Simulation summary

- Ti4Ga5 [I4/mmm, #139]: r²SCAN net spin moment 0.00 Bohr magnetons per atom
- CdAlSbSe [R3m]: the Wannier-Mott model (on r2SCAN's masses and permittivity) (remark: by the Wannier-Mott model) calculated electron–hole binding energy counted in the optical gap E_opt 0.02 eV
- Lu2Mo4O15 [P21/c, #14]: r²SCAN incompressibility 51 GPa
- Bi4Te3Se3 [R3m]: r2SCAN+D4 heat of formation -0.37 eV/atom
- lithium niobite (LiNbO2), temperature: 300: Boltzmann equation in PET-MAD, on a structure that the potential relaxed and DFT didn't coherence fraction κC/κL at room temperature (MLIP, BTE) 1.28 %, relative contribution of four-phonon processes to the scattering of heat-carrying modes at room temperature, from the Boltzmann transport equation with a machine-learned potential 11.4 %, phonon mean free path at 50% cumulative lattice thermal conductivity at room temperature (BTE, machine-learning potential) 16.8 nm, BTE-calculated a-axis lattice thermal conductivity κL at room temperature using a machine learning potential (MLP) 17.64 W/m-K, lattice thermal conductivity κb at room temperature from BTE calculations with an ML potential 17.64 W/m-K, κL along c at room temperature (MLIP-BTE) 5.07 W/m-K
- HfNb3C4 [Pm-3m, #221]: the Boltzmann equation for a metal (r2SCAN, scaled by Ziman's formula, with PBEsol's spin-orbit correction) ρph(77 K) from Ziman's formula (r2SCAN, with any SOC correction) 3.51 μΩ-cm
- NaCaTiTaO6 [Pc, #7]: HSE06 calculated Eg^dir 4.14 eV
- SrPd2Sn4 (010) [Cmcm, #63]: r2SCAN+rVV10 surface energy γ 1.06 J m-2